First-principles data

With ensemble Monte Carlo (on r2SCAN's valleys corrected by HSE06), we obtain for CaB2C2 in I4/mcm (bands: hse06, direction: fastest, kelvin: 300, field: 100, length: 50) (remark: with couplings borrowed from higher states, still rising where the simulation ends) a peak drift velocity vp of electrons of 1.72 10⁷ cm/s.